DFT results

RPBE predicts that an interstitial N atom paired with an Al monovacancy (N_i–V_Al) in AlAu [P21/m, No. 11] (Al vacancy at Wyckoff 2e, nearest Au neighbor at 2.61 Å, β = 92°) (remark: not checked against measurements; a lower pair with a displaced host atom isn't counted; a host atom left its site as it relaxed; may depend on the cell's size; only metastable, as the same atoms are lower as a pair) has a formation energy relative to that of N's most stable site (extreme Au-rich limit, where a native defect costs no energy) of 0.93 eV, a formation energy relative to that of N's most stable site (extreme Al-rich limit, where a native defect costs no energy) of 2.65 eV and a formation energy relative to that of N's most stable site (chemical potentials midway between their two extremes) of 1.79 eV.